Calculated properties

Formula; Symmetry; System; Method; Remark; Result
AgCd6Sn; P4/mmm; -; GAM; -; V/N 23.4 Å³/atom
Bi2Si2O7; C2/m; -0.5% equibiaxial strain in (001); DFT (PBEsol); -; computed band-gap energy 2.35 eV
Pd4InSn2Sb; Pmm2; -; r2SCAN meta-GGA; -; lowest zone-center optical phonon frequency (negative if imaginary) 32.26 cm-1
MgIn2CdCl6; R3; -; DFT (PBEsol); -; bulk modulus B0 30 GPa
BaCrS2; P4/nmm; +3% (001) biaxial strain, out-of-plane dimension fixed; HSE06 hybrid DFT; -; max. atomic spin moment ms 3.573 μ_B
In2B3N5; I-4m2; -; DFT (PBEsol); doubtful; orientationally averaged effective hole mass (harmonic average) 0.404 m_0
PtPdNi2SiGe3; Pm; under uniaxial strain of -1.6% in the [001] direction; optB88-vdW; -; "DOS within ~0.2 eV of EF 0.338 states/eV per atom; strain energy Es 1.246 meV per atom; uniaxial stress (tension positive) -1.799 GPa"
cesium hexafluoroscandate (Cs3ScF6); Fm-3m; fixed Cs3TbF6 cell; HSE06 hybrid DFT; -; me* 0.48 m_0
RhCo7; P-6m2; +2.4% (11-20) biaxial strain, out-of-plane dimension fixed; HSE06 hybrid DFT; -; "DOS within ~0.2 eV of EF 0.300 states/eV per atom; spin polarization near the Fermi level -35.94 %; max. atomic spin moment ms 2.144 μ_B"
ordered VPtSe2.5Te1.5; P3m1; -; rev-vdW-DF2; -; heat of formation -0.42 eV atom⁻¹
CoNi2CuSn4; P3m1; +3.38% shear deformation between [0001] and [11-20]; HSE06 hybrid DFT; -; computed band-gap energy 0.00 eV
YCuS2; P3m1; -; HSE06 hybrid DFT; -; heat of formation -1.61 eV atom⁻¹